First-principles data

Task: estimate the PBEsol on HSE06 geometries result for Sc on Hf's site next to Zr on Hf's site in HfO2 [Pca21] (charge 0, spin 1/2, about C1 symmetry, nucleus: O with 3 Hf at 2.04 to 2.16 Å, 2.74 Å from the atom with the most spin) (remark: the electron may be partly the host's own).
Answer: isotropic hyperfine parameter a for ¹⁷O -3.50 MHz, anisotropic ¹⁷O hyperfine coupling constant b (A∥ = a + 2b) -5.13 MHz, C<sub>Q</sub>(¹⁷O) 2.01 MHz and net spin within the atom's Voronoi cell 0.031 electrons

Task: estimate the HSE06 result for a nickel substitutional on titanium in anatase (TiO<sub>2</sub>) (charge +2, spin 1, about C2 symmetry, nucleus: O with 1 Ni at 1.84 Å and 2 Ti at 2.16 to 2.37 Å, with the most spin, mean of 2 alike) (remark: a lower, rearranged state exists).
Answer: isotropic hyperfine parameter a for ¹⁷O -30.7 MHz, anisotropic ¹⁷O hyperfine coupling constant b (A∥ = a + 2b) -66.2 MHz, C<sub>Q</sub>(¹⁷O) -12.9 MHz, asymmetry parameter η 0.88, net spin within the atom's Voronoi cell 0.934 electrons and integrated s spin density inside the atomic PAW sphere 0.014 electrons

Task: estimate the r²SCAN on HSE06 geometries result for an aluminum–phosphorus defect pair (Al<sub>Si</sub>–P<sub>Si</sub>) in Si<sub>2</sub>N<sub>2</sub>O [#36] (charge -1, spin 1/2, about C1 symmetry, nucleus: O with 1 P at 1.61 Å and 1 Al at 1.78 Å, 1.61 Å from the atom with the most spin) (remark: this charge is never the stable one; in a test radical the isotropic part was over 25% off the all-electron value).
Answer: isotropic hyperfine parameter a for ¹⁷O -94.5 MHz and anisotropic ¹⁷O hyperfine coupling constant b (A∥ = a + 2b) -32.7 MHz

Q: What does HSE06 give for a nitrogen–copper defect pair (N<sub>O</sub>–Cu<sub>i</sub>) in α-Al<sub>2</sub>O<sub>3</sub> (charge +2, spin 1, about C1 symmetry, nucleus: O with 4 Al at 1.90 to 2.08 Å and 1 Cu at 2.01 Å, 2.01 Å from the atom with the most spin)?
A: The isotropic hyperfine parameter a for ¹⁷O is -7.97 MHz, the anisotropic ¹⁷O hyperfine coupling constant b (A∥ = a + 2b) is -4.87 MHz, the C<sub>Q</sub>(¹⁷O) is 2.10 MHz, the asymmetry parameter η is 0.34, the net spin within the atom's Voronoi cell is 0.044 electrons and the integrated s spin density inside the atomic PAW sphere is 0.002 electrons.

Task: estimate the PBEsol on HSE06 geometries result for Rh on Zr's site in monoclinic ZrO2 [P21/c] (charge +2, spin 3/2, about C1 symmetry, nucleus: O with 1 Rh at 1.91 Å and 2 Zr at 2.11 to 2.19 Å, 1.91 Å from the atom with the most spin, mean of 2 alike) (remark: a lower, rearranged state exists).
Answer: isotropic hyperfine parameter a for ¹⁷O -2.66 MHz, anisotropic ¹⁷O hyperfine coupling constant b (A∥ = a + 2b) -5.71 MHz, C<sub>Q</sub>(¹⁷O) -5.59 MHz and net spin within the atom's Voronoi cell 0.143 electrons

Task: estimate the r²SCAN on HSE06 geometries result for S on O's site next to interstitial O in α-quartz SiO2 [P3221] (charge -1, spin 1/2, about C1 symmetry, nucleus: O with 2 Si at 1.57 to 1.71 Å, 2.72 Å from the atom with the most spin) (remark: this charge is never the stable one; in a test radical the isotropic part was over 25% off the all-electron value).
Answer: isotropic hyperfine parameter a for ¹⁷O -0.79 MHz and anisotropic ¹⁷O hyperfine coupling constant b (A∥ = a + 2b) -2.95 MHz

Task: estimate the HSE06 result for an arsenic–vacancy defect pair (As<sub>Ge</sub>–V<sub>O</sub>) in argutite (GeO<sub>2</sub>) (charge 0, spin 1/2, about Cs symmetry, nucleus: O with 2 Ge at 1.83 to 1.92 Å and 1 As at 1.97 Å, 1.92 Å from the atom with the most spin) (remark: this charge is never the stable one).
Answer: isotropic hyperfine parameter a for ¹⁷O -26.1 MHz, anisotropic ¹⁷O hyperfine coupling constant b (A∥ = a + 2b) -15.0 MHz, C<sub>Q</sub>(¹⁷O) 7.36 MHz, asymmetry parameter η 0.39, net spin within the atom's Voronoi cell 0.085 electrons and integrated s spin density inside the atomic PAW sphere 0.003 electrons

Q: What does PBEsol on HSE06 geometries give for a fluorine–fluorine defect pair (F<sub>O</sub>–F<sub>O</sub>) in bixbyite Y<sub>2</sub>O<sub>3</sub> (charge +1, spin 1/2, about C1 symmetry, nucleus: O with 4 Y at 2.22 to 2.33 Å, 4.23 Å from the atom with the most spin) (remark: this charge is never the stable one)?
A: The isotropic hyperfine parameter a for ¹⁷O is -11.6 MHz, the anisotropic ¹⁷O hyperfine coupling constant b (A∥ = a + 2b) is -1.68 MHz, the C<sub>Q</sub>(¹⁷O) is -0.61 MHz and the net spin within the atom's Voronoi cell is 0.039 electrons.

Task: estimate the r²SCAN on HSE06 geometries result for a fluorine–gallium defect pair (F<sub>O</sub>–Ga<sub>Hf</sub>) in ordered Hf<sub>0.5</sub>Zr<sub>0.5</sub>O<sub>2</sub> [#7] (polar orthorhombic phase, Hf and Zr in alternate (001) planes, charge +1, spin 1/2, on the O site with 2 Hf and 1 Zr at a mean 2.11 Å, about C1 symmetry, nucleus: O with 1 Ga at 2.02 Å, 1 Zr at 2.37 Å and 1 Hf at 2.40 Å, with the most spin) (remark: a lower, rearranged state exists; in a test radical the isotropic part was over 25% off the all-electron value).
Answer: isotropic hyperfine parameter a for ¹⁷O -101 MHz and anisotropic ¹⁷O hyperfine coupling constant b (A∥ = a + 2b) -120 MHz

Task: estimate the PBEsol on HSE06 geometries result for a fluorine–fluorine defect pair (F<sub>O</sub>–F<sub>O</sub>) in zircon-type HfSiO<sub>4</sub> (charge +1, spin 1/2, about C2 symmetry, nucleus: O with 1 Si at 1.63 Å and 2 Hf at 2.19 to 2.24 Å, 1.63 Å from the atom with the most spin, mean of 2 alike) (remark: this charge is never the stable one).
Answer: isotropic hyperfine parameter a for ¹⁷O -39.4 MHz, anisotropic ¹⁷O hyperfine coupling constant b (A∥ = a + 2b) -6.59 MHz and net spin within the atom's Voronoi cell 0.043 electrons

Q: What does PBEsol on HSE06 geometries give for an iridium substitutional on gallium in beta-Ga<sub>2</sub>O<sub>3</sub> [#12] (charge +2, spin 1, on the Ga site with 6 O at a mean 2.00 Å, about Cs symmetry, nucleus: O with 2 Ga at 1.90 to 2.03 Å and 1 Ir at 1.94 Å, 1.94 Å from the atom with the most spin, mean of 2 alike)?
A: The isotropic hyperfine parameter a for ¹⁷O is -5.89 MHz, the anisotropic ¹⁷O hyperfine coupling constant b (A∥ = a + 2b) is -13.6 MHz, the C<sub>Q</sub>(¹⁷O) is -4.39 MHz and the net spin within the atom's Voronoi cell is 0.172 electrons.

Q: What does PBEsol on HSE06 geometries give for a nitrogen–zinc defect pair (N<sub>O</sub>–Zn<sub>In</sub>) in bixbyite In<sub>2</sub>O<sub>3</sub> (charge +2, spin 1, on the In site with 6 O at a mean 2.19 Å, about C1 symmetry, nucleus: O with 4 In at 2.15 to 2.24 Å, 2.98 Å from the atom with the most spin)?
A: The isotropic hyperfine parameter a for ¹⁷O is -4.31 MHz, the anisotropic ¹⁷O hyperfine coupling constant b (A∥ = a + 2b) is -1.92 MHz, the C<sub>Q</sub>(¹⁷O) is -1.16 MHz and the net spin within the atom's Voronoi cell is 0.031 electrons.

Q: What does HSE06 give for a technetium substitutional on titanium in tetragonal TiSrO<sub>3</sub> [#140] (charge +1, spin 1, about C1 symmetry, nucleus: O with 1 Tc at 1.89 Å, 1 Ti at 2.09 Å and 2 Sr at 2.70 to 2.72 Å, 1.89 Å from the atom with the most spin, mean of 2 alike) (remark: some of the distortion may be the host's own)?
A: The isotropic hyperfine parameter a for ¹⁷O is -1.41 MHz, the anisotropic ¹⁷O hyperfine coupling constant b (A∥ = a + 2b) is -7.84 MHz, the C<sub>Q</sub>(¹⁷O) is 2.58 MHz, the asymmetry parameter η is 0.72, the net spin within the atom's Voronoi cell is 0.070 electrons and the integrated s spin density inside the atomic PAW sphere is 0.001 electrons.

Q: What does DD-PBE0 on HSE06 geometries give for a hafnium substitutional on magnesium in periclase (MgO) (charge 0, spin 1, about C2h symmetry, nucleus: O with 5 Mg at 2.02 to 2.18 Å and 1 Hf at 2.22 Å, 2.22 Å from the atom with the most spin, mean of 2 alike)?
A: The isotropic hyperfine parameter a for ¹⁷O is -6.64 MHz, the anisotropic ¹⁷O hyperfine coupling constant b (A∥ = a + 2b) is 2.61 MHz, the C<sub>Q</sub>(¹⁷O) is 0.51 MHz and the net spin within the atom's Voronoi cell is 0.094 electrons.

Q: What does PBEsol on HSE06 geometries give for an oxygen–silicon divacancy (V<sub>O</sub>–V<sub>Si</sub>) in zircon (ZrSiO<sub>4</sub>) (charge -1, spin 1/2, about C1 symmetry, nucleus: O with 1 Si at 1.62 Å and 2 Zr at 2.27 to 2.28 Å, 2.23 Å from the atom with the most spin) (remark: this charge is never the stable one)?
A: The isotropic hyperfine parameter a for ¹⁷O is -67.1 MHz, the anisotropic ¹⁷O hyperfine coupling constant b (A∥ = a + 2b) is -17.2 MHz, the C<sub>Q</sub>(¹⁷O) is -4.04 MHz and the net spin within the atom's Voronoi cell is 0.109 electrons.

Q: What does DD-PBE0 on HSE06 geometries give for an iridium substitutional on tin in rutile SnO<sub>2</sub> [#136] (charge +1, spin 1, about D2h symmetry, nucleus: O with 1 Ir at 1.97 Å and 2 Sn at 2.09 to 2.12 Å, 1.97 Å from the atom with the most spin, mean of 4 alike)?
A: The isotropic hyperfine parameter a for ¹⁷O is -5.06 MHz, the anisotropic ¹⁷O hyperfine coupling constant b (A∥ = a + 2b) is -9.35 MHz, the C<sub>Q</sub>(¹⁷O) is 5.79 MHz and the net spin within the atom's Voronoi cell is 0.104 electrons.

Task: estimate the HSE06 result for an oxygen–oxygen defect pair (O<sub>N</sub>–O<sub>N</sub>) in wurtzite AlN (charge -1, spin 1/2, about C1 symmetry, nucleus: O with 3 Al at 1.79 to 1.85 Å, part of the defect, 3.8 Å from the atom with the most spin) (remark: this charge is never the stable one; rough, as it's sensitive to the k-mesh).
Answer: isotropic hyperfine parameter a for ¹⁷O -6.12 MHz and anisotropic ¹⁷O hyperfine coupling constant b (A∥ = a + 2b) -0.13 MHz

Task: estimate the HSE06 result for a fluorine–zirconium defect pair (F<sub>O</sub>–Zr<sub>La</sub>) in A-type La<sub>2</sub>O<sub>3</sub> (charge -1, spin 1/2, on the O site with 6 La at a mean 2.73 Å, about C1 symmetry, nucleus: O with 4 La at 2.31 to 2.38 Å, 2.38 Å from the atom with the most spin) (remark: the cell is far too small for this state).
Answer: isotropic hyperfine parameter a for ¹⁷O -2.21 MHz, anisotropic ¹⁷O hyperfine coupling constant b (A∥ = a + 2b) -3.75 MHz, C<sub>Q</sub>(¹⁷O) 0.91 MHz, asymmetry parameter η 0.64, net spin within the atom's Voronoi cell 0.073 electrons and l = 1 component of the spin population in the atom's PAW sphere 0.014 electrons